* MoSSe [No. 164], sheet, 1-layer-thick film: PBE+D3(BJ) (remark: doubtful) CBM depth below vacuum 4.35 eV
* (010)-oriented brannerite V2CdO6 surface, 5.3 Å slab: vdW-DF-C09 CBM depth below vacuum 4.89 eV
* BaScO2I [Cmcm], (100) surface, 9.1 Å film: r2SCAN+D3(BJ)-ATM CBM depth below vacuum 3.92 eV
* CdCl2 [No. 166], sheet, 4-layer slab: rev-vdW-DF2 CBM depth below vacuum 4.64 eV
* (010)-oriented B2NAs surface [No. 12], 6.6 Å slab: DFT (r2SCAN) CBM depth below vacuum 4.79 eV
* (100)-oriented AlGa2PAs2 surface [No. 119], 7.9 Å slab: DFT (r2SCAN) CBM depth below vacuum 4.11 eV
* Bi2SSeTe [No. 160], sheet, 1-layer-thick film: optB88-vdW (remark: doubtful) CBM depth below vacuum 4.53 eV
* cubic diamond (C), (110) surface, slab thickness 18.9 Å, H-passivated: DFT-PBEsol CBM depth below vacuum 0.96 eV
* (001)-oriented c-Si surface, slab thickness 8.2 Å, H-passivated: hybrid DFT (HSE06) CBM depth below vacuum 3.42 eV
* WSSe [No. 164], sheet, 4-layer slab: PBE+D3(BJ) CBM depth below vacuum 3.59 eV
* (010)-oriented thortveitite-type V2Mn2O7 surface, 4.3 Å slab: DFT (r2SCAN) CBM depth below vacuum 3.96 eV; vs experiment: V2Mn2O7 (phase not stated): electron affinity = 3.9 eV (intrinsically n-doped film, UPS and optical gap)
* (100)-oriented BAl2P2As surface [No. 44], 9.2 Å slab: DFT-PBEsol CBM depth below vacuum 4.73 eV
* (10-10)-oriented 4H-SiC surface, slab thickness 10.7 Å, H-passivated: HSE06@PBE CBM depth below vacuum 2.02 eV
* (11-20)-oriented SnNaP surface [No. 186], 3.8 Å slab: DFT-PBE CBM depth below vacuum 3.09 eV
* (110)-oriented vacancy-ordered double perovskite PtCs2Br6 surface [No. 225], 15.0 Å slab: DFT-PBEsol CBM depth below vacuum 5.04 eV
* (11-20)-oriented ordered HgS0.5Se0.5 surface [No. 156], 8.5 Å slab: DFT (r2SCAN) CBM depth below vacuum 4.62 eV
* GeTiO3 [No. 148], sheet, 2-layer slab: rSCAN CBM depth below vacuum 4.07 eV
* (010)-oriented Ge2Sb2Te5 surface [No. 8], 12.0 Å slab: DFT-PBEsol CBM depth below vacuum 4.19 eV
* Mg3SSeTe [Imm2], (100) surface, 6.4 Å film: DFT (r2SCAN) CBM depth below vacuum 2.98 eV
* MoSeTe [P-3m1], sheet, 2 layers: HSE06@PBE CBM depth below vacuum 3.21 eV
* SiSn [Pmm2], (100) surface, 6.4 Å film, hydrogen-capped: DFT (r2SCAN) CBM depth below vacuum 3.27 eV
* (001)-oriented TiO2-B surface, 12.5 Å slab: r2SCAN+rVV10 CBM depth below vacuum 4.26 eV; vs experiment: TiO2 (phase not stated): electron affinity = 4.2 eV (approximate, solar cell photoanode)
* (11-20)-oriented ordered Ga0.5Al0.5P surface [No. 156], 3.8 Å slab: optB88-vdW CBM depth below vacuum 3.77 eV
* (110)-oriented half-Heusler CoTiSb surface, 12.5 Å slab: DFT (r2SCAN) CBM depth below vacuum 4.07 eV